Calculations on BeHg3Te2S2 [Cmm2] with DFT-PBEsol yield a formation energy from the elements of -0.25 eV per atom.

Calculations on C2 Ru1 U2 [I4/mmm, tetragonal] with DFT-PBEsol yield a formation energy from the elements of -0.20 eV per atom.

Calculations on Br6 Mn1 Tl2 [Fm-3m, cubic] with PET-OMat-S (machine-learned potential) yield a formation energy from the elements of -0.89 eV per atom.

With DFT-r2SCAN, we obtain for Mo5 Nb1 Pt2 [P-4m2, tetragonal] a formation energy from the elements of -0.17 eV per atom.

With DFT-r2SCAN, we obtain for ordered In2Si0.25Ge0.75O [C2, monoclinic] a formation energy from the elements of -0.55 eV per atom.

Calculations on Al2 In1 O6 Sc1 [Cm, monoclinic] with DFT-PBEsol yield a formation energy from the elements of -2.77 eV per atom.

Calculations on ScHfIr2 [I4/mmm] with r2SCAN+D3(BJ) (remark: doubtful: it includes the strain energy of another functional's geometry) yield a formation energy from the elements of -1.08 eV per atom.

With DFT-PBEsol, we obtain for ordered NiZr0.625Ti0.375 [I4/mmm, tetragonal] a formation energy from the elements of -0.34 eV per atom.

With PET-MAD-S 1.6 (machine-learned potential), we obtain for Br1 Cl1 I4 Rb2 W1 [I4mm, tetragonal] a formation energy from the elements of -1.11 eV per atom.

With DFT-PBEsol, we obtain for ordered Ba1.5Sr0.5PdAg3Ga4 [Fmm2, orthorhombic] a formation energy from the elements of -0.39 eV per atom.

Calculations on Bi2 F8 Fe1 [C2/m, monoclinic] with DFT-HSE06 yield a formation energy from the elements of -2.48 eV per atom.

With DFT-r2SCAN, we obtain for Co4 Cr3 Fe1 [Fmm2, orthorhombic] (remark: doubtful: it includes the strain energy of another functional's geometry) a formation energy from the elements of 0.35 eV per atom.

With MS-B86bl, we obtain for Ba3Al2SnO9 [P-3m1] a formation energy from the elements of -2.30 eV per atom.

Calculations on Ga1 Mg3 Pd1 [Pmmn, orthorhombic] with DFT-r2SCAN yield a formation energy from the elements of -0.39 eV per atom.

With DFT-PBEsol, we obtain for C1 Si8 Sn1 [R3m, rhombohedral] a formation energy from the elements of 0.28 eV per atom.

With DFT-PBEsol, we obtain for CaCd3O2S2 [Pmm2] a formation energy from the elements of -1.25 eV per atom.